Calculated properties

With SevenNet-l3i5 (machine-learned potential), we obtain for tetragonal AlAs2GaPt10 (I4/mmm, no. 139) a G_VRH of 46.29 GPa, a modulus of elasticity (Hill average) of 128.8 GPa, an elastic stiffness coefficient c11 of 260.7 GPa, an elastic stiffness coefficient c12 of 161.6 GPa, an elastic stiffness coefficient c13 of 176.2 GPa and an elastic stiffness coefficient c33 of 234.5 GPa.
With hybrid DFT (HSE06), we obtain for orthorhombic Hg2MgTe6Zn3 (Pmm2, no. 25) (at 3 GPa) an a-axis lattice constant of 4.385 Å, a cell length b of 4.393 Å, a c of 18.66 Å, a density of 6.408 g/cc, an average nearest-neighbor distance ⟨dNN⟩ of 2.665 Å and a distance from tellurium to the closest atom in its first coordination shell of 2.623 Å.
With HISS, we obtain for cubic silver phosphide (Pm-3m, no. 221) a calculated energy band gap of 2.10 eV.
With PBEsol+DMFT, we obtain for K2CdTiO4 (I-4) (+3.38% shear strain between [001] and [110]) a largest persistent d-electron local moment in the paramagnet of 0.000 μ_B and a largest unscreened (instantaneous) d-shell local moment of 1.221 μ_B.